Q: What does B3LYP-D4/C-PCM give for the second transition state in the aqueous cleavage of the Ge-N bond of GeF3-NHGe(OH)3 (a cluster model of the oxidised surface of a nitride of Ge) by H2O2 (keeping its O-O bond) (3 further explicit waters, etchant at 1 mol/L, associative path; at this point: H transfer)?
A: The r(Ge–N_leaving) is 1.823 Å and the magnitude of the imaginary frequency ν‡ is 569 cm^-1.